| compound | symmetry | system | functional | energy difference ΔE with respect to the P1 arrangement having 50% dissimilar-atom pairs [meV per atom] |
|---|---|---|---|---|
| FrCs3H4O4 | P1 | P1 order with 40% unlike pairs | r2SCAN | -0.239 |